DFT results

Task: estimate the MACE-MPA-0 (machine-learned potential) result for BaCdSnO4 (space group Pmc21).
Answer: heat of formation -1.90 eV per atom

Task: estimate the DFT (r2SCAN) result for SrLuAgSe3 (space group Cmcm).
Answer: heat of formation -1.69 eV per atom

Task: estimate the PET-OMAD-S (machine-learned potential) result for VGe2 (space group Fddd).
Answer: heat of formation -0.26 eV per atom

Q: What does r2SCAN+rVV10 give for AgTeF6 (space group Fm-3m) (remark: doubtful: it includes the strain energy of another functional's geometry)?
A: The heat of formation is -1.90 eV per atom.

Q: What does hybrid DFT (HSE06) give for Ba2HgCu (space group R3m)?
A: The heat of formation is -0.27 eV per atom.

Task: estimate the PET-OMAD-S (machine-learned potential) result for Nb2VC3 (space group P-3m1).
Answer: heat of formation -0.56 eV per atom

Task: estimate the hybrid DFT (HSE06) result for YTiPO (space group P4/nmm) (remark: doubtful: it includes the strain energy of another functional's geometry).
Answer: heat of formation -2.26 eV per atom

Task: estimate the DFT (r2SCAN) result for AuInSn2 (space group P4/mmm).
Answer: heat of formation 0.06 eV per atom

Task: estimate the HSE06+D3(BJ) result for SbScSe2Te (space group Cm).
Answer: heat of formation -1.03 eV per atom

Q: What does vdW-DF3-opt2 give for LaIr2Al2 (space group I4/mmm)?
A: The heat of formation is -0.82 eV per atom.

Task: estimate the PET-OMAD-S (machine-learned potential) result for LaPtGe3 (space group I4mm).
Answer: heat of formation -0.78 eV per atom

Task: estimate the RPA@r2SCAN result for Nb3Cr (space group Immm).
Answer: heat of formation 0.06 eV per atom

Task: estimate the DFT (r2SCAN) result for Ag2Al (space group P21/m).
Answer: heat of formation -0.05 eV per atom

Task: estimate the optB88-vdW result for CdHgSeTe (space group P-6m2).
Answer: heat of formation -0.18 eV per atom

Task: estimate the rSCAN result for BaAuAs (space group P-6m2).
Answer: heat of formation -1.03 eV per atom

Task: estimate the optPBE-vdW result for NbW3CN3 (space group Amm2).
Answer: heat of formation -0.49 eV per atom

Task: estimate the vdW-DF2 result for BaSnF6 (space group R-3m).
Answer: heat of formation -3.29 eV per atom

Task: estimate the r2SCAN+D3(BJ) result for Mg2RuH6 (space group Fm-3m).
Answer: heat of formation -0.43 eV per atom

Task: estimate the PET-OMat-S+D3(BJ) (machine-learned potential) result for Bi4Se4I3Br (space group Cm).
Answer: heat of formation -0.60 eV per atom

Task: estimate the TM result for KLiCdO2 (space group P3m1).
Answer: heat of formation -1.37 eV per atom

Q: What does hybrid DFT (HSE06) give for La2CoNiSe6 (space group R-3)?
A: The heat of formation is -1.14 eV per atom.

Task: estimate the DFT (r2SCAN) result for Ba3SrTa2O9 (space group P-3m1).
Answer: heat of formation -3.27 eV per atom

Q: What does SCAN give for Ra2Mg4Se3S3 (space group C2) (remark: doubtful: it includes the strain energy of another functional's geometry)?
A: The heat of formation is -1.78 eV per atom.

Q: What does DFT (LDA) give for Hf2SiGeO8 (space group I-4m2)?
A: The heat of formation is -3.30 eV per atom.